{"compound": "AuPtRhY", "space_group": "No. 47", "method": "r²SCAN", "Bader partial charge averaged over Y sites [e]": 1.76, "Bader partial charge averaged over Rh sites [e]": -0.42, "Bader partial charge averaged over Pt sites [e]": -0.78, "Bader partial charge averaged over Au sites [e]": -0.56}
{"compound": "Fe3SiW2", "space_group": "No. 194", "method": "r²SCAN", "volume [A^3/atom]": 13}
{"compound": "BLaSe3", "space_group": "No. 33", "method": "r²SCAN", "Bader partial charge averaged over La sites [e]": 1.89, "Bader partial charge averaged over B sites [e]": 0.95, "Bader partial charge averaged over Se sites [e]": -0.95}
{"compound": "Ge2Rb2Se5", "space_group": "No. 15", "method": "r2SCAN+rVV10 shifted to the HSE06 gap", "long-wavelength refractive index": 2.24, "electronic dielectric constant": 5.03, "RI at 589 nm": 2.41, "birefringence in the long-wavelength limit": 0.036, "refractive-index anisotropy at 589 nm": 0.055, "direct absorption edge (α = 1 μm⁻¹) [eV]": 2.76}
{"compound": "PdAu2Zn7", "space_group": "P3m1", "method": "r²SCAN", "optical absorption per unit volume of a small spherical particle in water between 400 and 700 nm [μm²/μm³]": 17, "optical absorption per unit volume of a small spherical particle in water between 700 and 1350 nm [μm²/μm³]": 1.4}
{"compound": "Ta3Nb4W2", "space_group": "C2/m", "method": "r²SCAN", "real part of the dielectric function at 633 nm": -0.78, "ε2 at 633 nm": 19}
{"compound": "Pd8Sb2Zn", "space_group": "No. 71", "method": "r²SCAN", "Im ε_inter at ħω = 0.5 eV": 54, "Im ε_inter at ħω = 0.75 eV": 48, "Im ε_inter at ħω = 1 eV": 43, "Im ε_inter at ħω = 1.25 eV": 36, "Im ε_inter at ħω = 1.5 eV": 27, "Im ε_inter at ħω = 2 eV": 18}
{"compound": "B2 HgMn", "method": "r²SCAN", "wavelength of the dip in reflectivity [nm]": 560, "reflectance at the dip minimum [%]": 36}